Simulation summary

[DFT-HSE06] near-interface trivalent germanium (two Ge back bonds, one O back bond), SiO2 on Ge(001), 0.6 Å into the Ge from interface 1 (remark: one site in one model): net spin moment (charge state 0) = 1 μB, length of the Ge atom's shortest bond, to O (charge state 0) = 1.777 Å, intrinsic atomic orbital (IAO) charge of the Ge atom (charge state 0) = 0.54 e, largest Hirshfeld spin of one atom, on Ge (charge state 0) = 0.48 μB